{"formula": "perovskite-phase SrZrO3 with In occupying 1 of the Zr sites and F occupying 1 of the O sites in 8 formula units", "case": "lowest arrangement found, stress-free, space group P1, pseudocubic axes a ≤ b ≤ c", "xc": "LDA", "remark": "not checked against measurements", "lattice parameter a [Å]": 4.058, "cell length b [Å]": 4.059, "lattice parameter c [Å]": 4.065, "V/Z [Å3]": 66.95, "avg. ∠M–X–M (X = anion linking MX₆ octahedra) [degrees]": 153.4, "maximum lattice angle deviation from 90° [degrees]": 0.6}
{"formula": "O vacancy with 2 F atoms added near the interface between orthorhombic Hf0.5Zr0.5O2(100) and amorphous Al2O3", "case": "0.0 Å into the amorphous Al2O3 from interface 1", "xc": "r²SCAN", "remark": "one site in one model; a lower structure may be missing; not checked against measurements", "binding energy (positive if bound) relative to 2 separate atoms of interstitial F 6.0 Å into the orthorhombic Hf0.5Zr0.5O2 (Fermi level at mid-gap of orthorhombic Hf0.5Zr0.5O2) [eV]": 4.14}
{"formula": "Mn/Au(111) (single adatom, 1.5% biaxial compression)", "xc": "PBEsol", "remark": "the same calculation in r2SCAN+rVV10 missed its lab check on metal adatoms", "adatom adsorption energy, E_ads = E(slab+atom) − E(slab) − E(atom) [eV]": -2.945}
{"formula": "t-phase HfO2 (P42/nmc) anion-doped with S on 3.12% of the anion sublattice", "case": "stress-free, Hf32O62S2 cell", "xc": "HSE06 on r2SCAN+rVV10 geometries", "remark": "not checked against measurements; the tetragonal cell is distorted, and is tetragonal only on average", "HOMO energy relative to the polar Pca2_1 phase, anion-aligned [eV]": -0.72, "conduction-band offset relative to the polar Pca21 phase (anion-aligned) [eV]": -0.02}
{"formula": "P on one Ti site 2.2 Å below the TiN(100) surface", "xc": "rev-vdW-DF2", "vertical offset of P above the highest atoms of the clean substrate [Å]": -1.94, "off-site relaxation distance of phosphorus [Å]": 0.32, "distance from the phosphorus atom to its nearest nitrogen neighbor [Å]": 1.73, "partial charge on P from Bader analysis [e]": 1.92, "largest atomic displacement in the host lattice [Å]": 0.22}
{"formula": "oxygen vacancy (V_O) close to the interface between amorphous HfO2 and amorphous SiO2", "case": "1.5 Å into the amorphous SiO2 from interface 1", "xc": "HSE06", "remark": "one site in one model; the carrier is trapped on other atoms nearby; this method missed its lab check", "Fermi level above the amorphous HfO2 VBM at which charge states 0 and -1 have equal formation energy [eV]": 5.23, "Fermi level above the amorphous HfO2 VBM at which charge states -1 and -2 have equal formation energy [eV]": 5.35}
{"formula": "dehydrated a-SiO2 surface carrying free OH groups (1.4 per nm²) alongside strained, exposed Si atoms", "case": "O atom (bonded to O, and to Si of the surface) of intact adsorbed O3, coverage 0.69 per nm²", "xc": "r2SCAN ΔSCF on r2SCAN+rVV10 geometries", "remark": "its lab check passed, but had no case like this; one small patch, and a learned potential made the glass; the surface is metastable, as it has a lower form; less sure, as electrons probably drifted into a level that the hole pulls down", "EB(O 1s) (adsorbate-free surface E_vac = 0, calibrated to one experimental line) [eV]": 538.75, "EB(O 1s) − EB(substrate O 1s) [eV]": 0.58, "O 1s XPS shift due to final-state effects, measured from the substrate's own peak [eV]": -1.50}
{"formula": "hafnium diboride", "sg": "P6/mmm", "case": "solute Ca atoms, rich limits set by the pure elements or spontaneous vacancies, ignoring other compounds", "xc": "r²SCAN", "remark": "this method missed its lab check; may not be converged with the cell's size; this route is in doubt", "activation energy for Hf-vacancy-mediated diffusion at equilibrium under Hf-rich conditions, referenced to the most stable site [eV]": 11.28, "equilibrium activation energy Q for diffusion via Hf vacancies in the B-rich limit, measured from its lowest-energy site [eV]": 8.07}
{"formula": "reaction CoCp(CO)2* → Co(cyclo[CCHCHCHCH])(CO)2* + H* on Co/Si-terminated CoSi(100) precovered with 5.1 I per nm²", "case": "1.56 nm² cell", "xc": "harmonic transition-state theory on RPBE//rev-vdW-DF2", "remark": "the barrier may be too high, as the path starts above the reactants' lowest state; may be too fast, as any rise to the separated fragments isn't counted; the reactant is unbound in this method, so this means little", "log₁₀ of the forward rate constant kf (s⁻¹) at 200 °C": 5.0, "log₁₀ of the forward rate constant kf (s⁻¹) at 300 °C": 6.4, "log₁₀ of the forward rate constant kf (s⁻¹) at 400 °C": 7.4}
{"formula": "metathesis reaction ReF6 + TiCl4 → ReClF5 + TiCl3F in the gas phase", "xc": "PBE0-D3(BJ)//ωB97X-D3(BJ)", "remark": "not checked against measurements; strong spin-orbit coupling is left out", "transition-state enthalpy at 298 K relative to the separated reactants, doublet path, step 1 of 2 [kJ mol⁻¹]": 60.2}
{"formula": "bare (111)-oriented iridium surface", "case": "Mg atom (in C5H5Mg; bonded to 5 C, and to 3 Ir of the surface) of reacted MgCp2 (split into C5H5Mg (on Ir) and C5H5 (on Ir)), coverage 0.98 per nm²", "xc": "r2SCAN+rVV10", "remark": "other products may be lower", "d_min(Mg–C) [Å]": 2.33, "max. Mg-C bond distance [Å]": 2.34, "minimum adsorbate–substrate bond length d(Mg–Ir) [Å]": 2.71, "longest Mg–Ir bond length to the surface [Å]": 2.83, "Δz above the uppermost heavy atom of the adsorbate-free surface [Å]": 2.3}
{"formula": "rock salt ZnO with La on 4.17% of the cation sites and compensating vacancies on 2.08% of the cation sites", "case": "stress-free, one quasi-random Zn45La2O48 cell", "xc": "r²SCAN", "remark": "the same calculation in r2SCAN+rVV10 missed its lab check", "energy above the wurtzite phase [meV per formula unit]": 197.0}